* NbCu2Al (P63/mmc): LAK density of states within about 0.2 eV of the Fermi level 0.289 states/eV per atom
* Sc<sub>4</sub>AuAg<sub>2</sub>In (R-3m, #166): HSE density of states within about 0.2 eV of the Fermi level 0.545 states/eV per atom, shear modulus (Hill average) 39.18 GPa, Young's modulus (Hill average) 102.4 GPa, elastic constant C11 152.7 GPa, elastic constant C12 66.10 GPa, elastic constant C13 46.46 GPa
* Y<sub>4</sub>LaSb<sub>5</sub> (I4/m, #87): GGA-PBEsol density of states within about 0.2 eV of the Fermi level 0.158 states/eV per atom
* Au<sub>2</sub>AgPd<sub>2</sub>Zn<sub>2</sub> (C2/m, #12): rev-vdW-DF2 density of states within about 0.2 eV of the Fermi level 0.289 states/eV per atom
* NbRu<sub>3</sub> (P6<sub>3</sub>/mmc, #194): GGA-PBEsol density of states within about 0.2 eV of the Fermi level 1.347 states/eV per atom, shear modulus (Hill average) 98.69 GPa, Young's modulus (Hill average) 266.2 GPa, elastic constant C11 395.7 GPa, elastic constant C12 260.1 GPa, elastic constant C13 209.2 GPa
* Ta2VN3 (P-6): r²SCAN density of states within about 0.2 eV of the Fermi level 0.193 states/eV per atom
* Fe<sub>3</sub>N<sub>2</sub> (R-3c, #167): GGA-PBEsol density of states within about 0.2 eV of the Fermi level 1.222 states/eV per atom, shear modulus (Hill average) 43.87 GPa, Young's modulus (Hill average) 126.0 GPa, elastic constant C11 362.3 GPa, elastic constant C12 287.5 GPa, elastic constant C13 327.6 GPa
* ScRu2BP (Cmcm): r²SCAN density of states within about 0.2 eV of the Fermi level 0.449 states/eV per atom, shear modulus (Hill average) 65.86 GPa, Young's modulus (Hill average) 178.1 GPa, Poisson's ratio (Hill average) 0.352, longitudinal speed of sound in a polycrystal 6.531 km/s, transverse speed of sound in a polycrystal 3.119 km/s
* Ti<sub>4</sub>RuPd (P4/mmm, #123): HSE density of states within about 0.2 eV of the Fermi level 0.452 states/eV per atom
* FeB-type MnB (Pnma), -0.75% biaxial strain in the (010) plane: r2SCAN-L density of states within about 0.2 eV of the Fermi level 0.381 states/eV per atom, spin polarisation near the Fermi level 26.56 %, largest spin moment on one atom 2.089 μB
* TaRu<sub>3</sub> (Pmm2, #25), lattice parameters set to CrRu<sub>3</sub> values: GGA-PBEsol density of states within about 0.2 eV of the Fermi level 0.962 states/eV per atom, mean Fermi velocity 4.052 10⁵ m/s
* Ag<sub>4</sub>Zn<sub>3</sub> (I4/mmm, #139): r²SCAN density of states within about 0.2 eV of the Fermi level 0.236 states/eV per atom
* Cr<sub>3</sub>Au (Pm-3n, #223), lattice parameters set to V<sub>3</sub>Au values: PBEsol+SOC density of states within about 0.2 eV of the Fermi level 1.340 states/eV per atom, largest spin moment on one atom 0.001 μB
* Zr<sub>2</sub>PdMn<sub>3</sub>Al<sub>2</sub> (P3m1, #156), ε<sub>biax</sub> = +0.8% in the (10-10) plane: r²SCAN density of states within about 0.2 eV of the Fermi level 0.439 states/eV per atom, spin polarisation near the Fermi level -30.46 %, largest spin moment on one atom 3.927 μB
* Ba<sub>4</sub>AlInSn<sub>2</sub>Sb<sub>2</sub> (Pm, #6): r²SCAN density of states within about 0.2 eV of the Fermi level 0.079 states/eV per atom
* Fe<sub>2</sub>Co<sub>2</sub>Al (R-3m, #166): r²SCAN density of states within about 0.2 eV of the Fermi level 0.423 states/eV per atom, spin polarisation near the Fermi level -26.58 %, shear modulus (Hill average) 107.3 GPa, Young's modulus (Hill average) 267.0 GPa, elastic constant C11 349.2 GPa, elastic constant C12 95.34 GPa
* HfTaSe<sub>4</sub> (P-3m1, #164), ε<sub>biax</sub> = +1% in the (0001) plane: DFT-LDA density of states within about 0.2 eV of the Fermi level 0.433 states/eV per atom
* A15 V<sub>3</sub>Pd: r²SCAN density of states within about 0.2 eV of the Fermi level 1.502 states/eV per atom, shear modulus (Hill average) 88.80 GPa, Young's modulus (Hill average) 233.9 GPa, elastic constant C11 384.7 GPa, elastic constant C12 126.9 GPa, elastic constant C44 68.94 GPa
* Cd<sub>3</sub>Sn<sub>2</sub>SSe<sub>4</sub> (R3m, #160), lattice parameters set to Cd<sub>3</sub>Zn<sub>2</sub>SSe<sub>4</sub> values: GGA-PBEsol density of states within about 0.2 eV of the Fermi level 0.153 states/eV per atom
* cobalt platinum nickel silicide (CoPtNiSi3) (Pmm2), +1% biaxial strain in the (100) plane: DFT-LDA density of states within about 0.2 eV of the Fermi level 0.552 states/eV per atom
* Pd2B (I4/mcm): r²SCAN density of states within about 0.2 eV of the Fermi level 0.367 states/eV per atom
* Re8Ge (I4/mmm): BEEF-vdW density of states within about 0.2 eV of the Fermi level 0.731 states/eV per atom
* Ta<sub>5</sub>Ti<sub>3</sub> (Im-3m, #229), lattice parameters set to Ta<sub>5</sub>W<sub>3</sub> values: r2SCAN+D3(BJ)+SOC density of states within about 0.2 eV of the Fermi level 1.587 states/eV per atom
* Al<sub>2</sub>TaC<sub>2</sub> (Immm, #71): GGA-PBEsol density of states within about 0.2 eV of the Fermi level 0.398 states/eV per atom, shear modulus (Hill average) 79.59 GPa, Young's modulus (Hill average) 209.0 GPa, Poisson's ratio (Hill average) 0.313, longitudinal speed of sound in a polycrystal 6.320 km/s, transverse speed of sound in a polycrystal 3.299 km/s